Simulation summary

Formula	Space group	Case	Theory	Remark	Result
wurtzite indium(III) phosphide	-	Na_{In}, 1 in 18	mTASK	doubtful: the moment doesn't fit the electron count, so bands are partly filled on this k-mesh	total spin magnetic moment of the cell 1.25 Bohr magnetons; maximum spin magnetic moment on a single atom 0.147 Bohr magnetons
AlGa₃Mg₂O₈	R3m	Mg_{Ga}⁰, 28-atom cell	LDA	-	total spin magnetic moment of the cell 1 Bohr magnetons; maximum spin magnetic moment on a single atom 0.294 Bohr magnetons
sodalite-type tetracalcium trialuminate	-	Sb_{Ca}, 1 in 8	r2SCAN+D3(BJ)-ATM	-	total spin magnetic moment of the cell 1 Bohr magnetons; maximum spin magnetic moment on a single atom 0.238 Bohr magnetons
Ba2FeTaO6	Fm-3m	neutral Fe vacancy, 40-atom cell	MS-B86bl	not the ground state	total spin magnetic moment of the cell 14.07 Bohr magnetons; maximum spin magnetic moment on a single atom 3.733 Bohr magnetons
Ba3SiO5	I4/mcm	Zn substituting for Si, 1 in 4	PBEsol	-	total spin magnetic moment of the cell 2 Bohr magnetons; maximum spin magnetic moment on a single atom 0.228 Bohr magnetons
clinopyroxene magnesium metagermanate	-	Mo_{Ge}, 1 in 8	vdW-DF-cx	-	total spin magnetic moment of the cell 1.995 Bohr magnetons; maximum spin magnetic moment on a single atom 1.506 Bohr magnetons
Pt₂SnHfSe₈	P2/m	Fe_{Pt} (site 2 of 2), 1 in 4	MS2	-	total spin magnetic moment of the cell 1.901 Bohr magnetons; maximum spin magnetic moment on a single atom 1.731 Bohr magnetons
Al₈PAs₃Sb₄	R3m	Sn_{Sb} (site 1 of 4), 8.33% Sn	r²SCAN	doubtful	total spin magnetic moment of the cell 0.293 Bohr magnetons; maximum spin magnetic moment on a single atom 0.041 Bohr magnetons
BiMnNa	P4/nmm	v_{Bi}⁰, 24-atom cell	PBEsol+SOC	doubtful	total spin magnetic moment of the cell 0.342 Bohr magnetons; maximum spin magnetic moment on a single atom 3.728 Bohr magnetons; max. abs. orbital moment on a single atom 0.111 Bohr magnetons
PdKH	Cmcm	v_{K}⁰, 36-atom cell	r²SCAN	doubtful	total spin magnetic moment of the cell 0.253 Bohr magnetons; maximum spin magnetic moment on a single atom 0.086 Bohr magnetons
SnSb₂Te₄	R-3m	Mn_{Sn}, 1 in 4	rVV10	-	total spin magnetic moment of the cell 5 Bohr magnetons; maximum spin magnetic moment on a single atom 4.322 Bohr magnetons
ilmenite-type ZnSnO3	R-3	Cd substituting for Sn, 1 in 8	r²SCAN	-	total spin magnetic moment of the cell 2 Bohr magnetons; maximum spin magnetic moment on a single atom 0.247 Bohr magnetons
Ag₃Pd₁₂V	P4/mmm	neutral vanadium antisite on the Ag site (site 1 of 2), 32-atom cell	PBEsol	doubtful	total spin magnetic moment of the cell 0.725 Bohr magnetons
2H-tungsten telluride	P6₃/mmc	Ru_{W}, 25% Ru	HSE06	doubtful	total spin magnetic moment of the cell 0.496 Bohr magnetons; maximum spin magnetic moment on a single atom 0.405 Bohr magnetons
β-beryllia	-	H_{O}, 1 in 32	PBEsol	-	total spin magnetic moment of the cell 1 Bohr magnetons; maximum spin magnetic moment on a single atom 0.073 Bohr magnetons
KYRuH6	F-43m	Ba substituting for K, 1 in 8	MS-B86bl	doubtful: the moment doesn't fit the electron count, so bands are partly filled on this k-mesh	total spin magnetic moment of the cell 0.777 Bohr magnetons; maximum spin magnetic moment on a single atom 0.046 Bohr magnetons
calcium hexafluorozirconate	Cmme	Ca_{Zr}⁰, 32-atom cell	PBEsol	-	total spin magnetic moment of the cell 2 Bohr magnetons
TbBa₂SbO₆	Fm-3m	Gd_{Tb}, 1 in 4	PBEsol	-	total spin magnetic moment of the cell 25 Bohr magnetons; maximum spin magnetic moment on a single atom 6.744 Bohr magnetons
Sr2SnI6	R-3m	Bi substituting for Sn, 1 in 4	r2SCAN+D3(BJ)	doubtful: the moment doesn't fit the electron count, so bands are partly filled on this k-mesh	total spin magnetic moment of the cell 0.778 Bohr magnetons; maximum spin magnetic moment on a single atom 0.365 Bohr magnetons
Mn₂RaO₃	C2/m	Fe_{Mn}, 1 in 12	r2SCAN+rVV10	-	total spin magnetic moment of the cell 1 Bohr magnetons; maximum spin magnetic moment on a single atom 4.126 Bohr magnetons
Cu₃K₂CsSb₂	R-3m	v_{Sb}⁰, 32-atom cell	HSE06	doubtful	total spin magnetic moment of the cell 1 Bohr magnetons
chalcopyrite magnesium germanium arsenide	-	Co_{Mg}, 1 in 8	TASK	-	total spin magnetic moment of the cell 3 Bohr magnetons; maximum spin magnetic moment on a single atom 2.381 Bohr magnetons
MnRb₂F₅	P4/mmm	Co_{Mn}, 1 in 4	BEEF-vdW	doubtful: the moment doesn't fit the electron count, so bands are partly filled on this k-mesh	total spin magnetic moment of the cell 0.761 Bohr magnetons; maximum spin magnetic moment on a single atom 3.597 Bohr magnetons
Al₅InSb₆	P3m1	Pb_{In}, 1 in 4	PBEsol	doubtful: the moment doesn't fit the electron count, so bands are partly filled on this k-mesh	total spin magnetic moment of the cell 0.556 Bohr magnetons; maximum spin magnetic moment on a single atom 0.066 Bohr magnetons
scheelite hafnium germanate	-	Li_{Ge}, 1 in 8	LDA+U	-	total spin magnetic moment of the cell 3 Bohr magnetons; maximum spin magnetic moment on a single atom 0.446 Bohr magnetons
cubic rubidium hexafluorotitanate	-	Tiᵢ⁰, 36-atom cell	TASK	-	total spin magnetic moment of the cell 4 Bohr magnetons; maximum spin magnetic moment on a single atom 1.664 Bohr magnetons
ordered ZnSe₀.₃₇₅Te₀.₆₂₅	P3m1	Sb_{Te} (site 5 of 5), 1 in 15	r²SCAN	doubtful	total spin magnetic moment of the cell 0.427 Bohr magnetons; maximum spin magnetic moment on a single atom 0.080 Bohr magnetons
Al₉In₂GeAs₂Sb₁₀	P3m1	middle pair	r²SCAN	doubtful: the moment doesn't fit the electron count, so bands are partly filled on this k-mesh	total spin magnetic moment of the cell 1.333 Bohr magnetons; maximum spin magnetic moment on a single atom 0.102 Bohr magnetons
silver tetracyanoborate	P-43m	Se_{N}, 1 in 16	PBEsol	-	total spin magnetic moment of the cell 1 Bohr magnetons; maximum spin magnetic moment on a single atom 0.328 Bohr magnetons
ordered WS₁.₅Te₀.₅	P2/m	Te_{W}⁰ (next to 5 S and 1 Te), 24-atom cell	LDA	doubtful	total spin magnetic moment of the cell 0.238 Bohr magnetons; maximum spin magnetic moment on a single atom 0.043 Bohr magnetons
zinc orthotitanate	Fd-3m	Ti_{Zn}⁰, 28-atom cell	r2SCAN+rVV10	-	total spin magnetic moment of the cell 2 Bohr magnetons; maximum spin magnetic moment on a single atom 0.997 Bohr magnetons
gadolinium fluorosulfide	P4/nmm	v_{F}⁰, 24-atom cell	PBEsol+SOC	doubtful	total spin magnetic moment of the cell 54.85 Bohr magnetons; maximum spin magnetic moment on a single atom 6.686 Bohr magnetons; max. abs. orbital moment on a single atom 0.149 Bohr magnetons